Calculated properties

## ordered Cd₀.₂₅Zn₀.₇₅Se (#8), under 12 GPa pressure
DFT-PBE results
atomic volume: 21.4 A^3/atom

## PbSi7C8 (R3m), +1% biaxial strain in the (0001) plane
DFT-PBEsol results
atomic volume: 11.4 A^3/atom